Simulation summary

- BaOsF6 [R-3m], (11-20) surface, d_slab = 11.3 Å: DFT (PBEsol) work function 5.21 eV
- WTiSiGe3 [C2], (100) surface, d_slab = 4.2 Å: MGGAC work function 4.85 eV
- NbPdGa [I4mm], (110) surface, d_slab = 8.2 Å: HSE06 hybrid DFT work function 4.23 eV
- InGe6Te8 [R-3], sheet, 1 layer: r2SCAN+rVV10 work function 5.17 eV
- BaCu2Si [Pmmn], (010) surface, 13.1 Å film: vdW-DF3-opt2 work function 3.51 eV
- YbTl3, (111)-oriented film, roughly 8 Å in thickness, outermost Tl sites occupied by Pt: MVS (remark: doubtful) work function 3.68 eV
- V2MoO6 [P42/mnm], (001) surface, 4.1 Å film: r2SCAN meta-GGA work function 4.23 eV
- SrPd2Sb2 [P4/nmm], (100) surface, 6.9 Å film: MS-B86bl work function 3.81 eV
- LaPtAuSi2, (100)-oriented film, ~11 Å thick, indexed on the ordered crystal's axes: HSE06 hybrid DFT work function 4.16 eV
- BaCu2Al [Pmmn], (010) surface, d_slab = 13.9 Å: vdW-DF2 work function 3.24 eV
- Rh3Pt [I4/mmm], (100) surface, d_slab = 5.7 Å: r2SCAN meta-GGA work function 5.14 eV
- Zr2CoSi [Pmc2_1], (010) surface, d_slab = 5.3 Å: optB88-vdW work function 4.11 eV